Computed values

* Cu2GeS2Te (Cm): LDA (remark: doubtful: the gap is so narrow that the bands may be crossed or inverted) calculated band gap 0.1 eV
* Pb2CdI6 (P-31m): rVV10 elastic constant C13 11.74 GPa, elastic constant C33 23.30 GPa, elastic constant C44 6.56 GPa, Poisson's ratio (Hill average) 0.316
* alpha′-InAg<sub>3</sub> (Pm-3m, no. 221), +1.8% shear strain between [110] and [001]: PET-MAD-S 1.6 (machine-learned potential) lowest optical phonon at the zone centre (negative if imaginary) 91.91 cm⁻¹
* V<sub>2</sub>HfCaO<sub>8</sub> (I-4m2, no. 119): PET-MAD-S 1.6 (machine-learned potential) volume 12 Å³/atom
* CsHTe<sub>3</sub> (P2<sub>1</sub>, no. 4): WC volume 36 Å³/atom
* In<sub>2</sub>BN<sub>2</sub>As (P3m1, no. 156): PBEsol volume 15 Å³/atom
* LaSi2Al2 (I4/mmm), on the lattice of LaGa2Al2: PBEsol phonon-limited resistivity at 300 K 31 μΩ cm
* Ti<sub>3</sub>S<sub>3</sub>SeTe<sub>2</sub> (P31m, no. 157): HSE06+D3(BJ) formation energy -1.3 eV/atom